First-principles data

Ta6Nb5 (310) (#12)
functional: r2SCAN+rVV10
surface formation energy: 3.01 J m⁻²

Zn2Al2S5 (#5)
functional: HSE06 hybrid DFT
calculated Eg: 4.05 eV

TiCuAl2 (P4/mmm)
functional: phonons alone in r2SCAN, at 300 K
r2SCAN electron mean free path at 300 K: 13.2 nm

Hf2GaN (#194)
functional: Eliashberg theory (on r2SCAN's linear response, with PBEsol's spin-orbit correction)
linear specific heat coefficient γel (r2SCAN, incl. any SOC correction): 3.90 mJ/(mol K²)
anisotropic Eliashberg Tc (r2SCAN, with any spin-orbit correction): 0.5 K
electron-phonon coupling constant λ: 0.40
isotropic Eliashberg Tc: 0.3 K
London magnetic penetration depth of the defect-free crystal (r2SCAN plus any SOC correction): 56 nm
intrinsic coherence length ξ0 (r²SCAN, SOC-corrected where applicable): 1870 nm

Y6RuO12 (R-3)
functional: Meep, on r2SCAN with the gap of HSE06
ER of the wire-grid polarizer (WGP) at 248 nm: 2.3 dB
wire-grid transmission for the passed polarisation at 248 nm: 89 %

Sr2ZnAl (#38)
functional: r2SCAN meta-GGA
intermediate-to-maximum principal plasma frequency ratio: 0.79
solar absorptance αs (flat surface): 46 %
light transmittance τv of a layer of thickness 10 nm under daylight illumination: 44 %
localised surface plasmon Q factor (−ε1/ε2) for 633 nm light: 0.49
R at 633 nm: 51 %
difference in %R between polarizations (λ = 633 nm): 32 points

Hf2CoAl3 (#194)
functional: r2SCAN meta-GGA
shear modulus of elasticity: 105 GPa
Young modulus: 252 GPa

K2ZnTe2 (#72), bands: hse06, direction: fastest, kelvin: 300, field: 100, length: 50, screening: 0.0204
functional: ensemble Monte Carlo (on r2SCAN's valleys corrected by HSE06, with an input set by hand)
remark: with an input chosen by hand
Monte Carlo electron mobility along the field: 69 cm² V⁻¹ s⁻¹

FePO4 (Imma), (110) surface
functional: r2SCAN+U
remark: may be polar
surface formation energy: 0.97 J m⁻²

Ag2BeSnTe4 (#121)
functional: HSE06 hybrid DFT
volume: 30.3 A^3/atom

SrMg2Au (Cmcm), (041) surface
functional: r2SCAN meta-GGA
E_vac − EF: 3.05 eV

BaBi2O6 (#162)
functional: G₀W₀@r2SCAN (with r2SCAN's spin-orbit coupling added)
calculated minimum direct band gap (G0W0+SOC): 3.42 eV
calculated direct QP gap minus fundamental QP gap (G_0W_0, SOC included): 0.05 eV